Cu6ZnSn (Cmcm) / r2SCAN / V/N 13 Å^3/atom
Ga4FeCuO8 (P-1) / r2SCAN+U / calculated direct gap Eg^dir 0.77 eV